N diffusion in bulk hcp Ru
functional: GGA-PBEsol
remark: the same calculation in r2SCAN missed its lab check
energy of the substitutional N above the most stable state of N there: 1.79 eV
energy of the interstitial N above the most stable state of N there: 0.00 eV